Computed values

| Formula | Symmetry | Theory | Calculated bandgap [eV] |
|---|---|---|---|
| joegoldsteinite (MnCr₂S₄) | - | HSE | 1.95 |
| Mn2Th3N6 | I4/mmm | r²SCAN | 0.06 |
| Cs₂OsO₅ | P6₃/mmc, #194 | r²SCAN | 2.24 |
| Cs₂MnI₄ | P2₁/m, #11 | r2SCAN+U+rVV10 | 3.75 |
| Eu(OH)₂·H₂O | Pmc2₁, #26 | GGA-PBE | 0.00 |
| Rb₂HgCl₄ | Ama2, #40 | HSE | 4.34 |
| PbMgO₃ | R3̄, #148 | HSE | 2.40 |
| Rb₂Pb₂O₃ | R32, #155 | DD-r2SCANH with spin-orbit coupling | 2.49 |